We ran LAK on TaCu2Al [P4/mmm] and found that its formation energy from the elements is 0.0 eV/atom.

When LaNiO3 [R-3c] is calculated with r2SCAN, the formation energy from the elements is -2.5 eV/atom.

When Nb4CP2N [P-3m1] is calculated with PET-OMat-S (machine-learned potential), the formation energy from the elements is -0.8 eV/atom.

When FrMnBr2Cl [Cmcm] is calculated with r2SCAN (remark: not the ground state), the formation energy from the elements is -1.8 eV/atom.